Simulation summary

Task: estimate the r²SCAN result for TaIrO4 in I41md.
Answer: highest polar longitudinal frequency 837 cm-1

Task: estimate the r²SCAN result for cubic inverse perovskite Ca3GeO.
Answer: nearest neighbours (Ca–O) 2.35 Å and nearest neighbours (Ca–Ge) 3.33 Å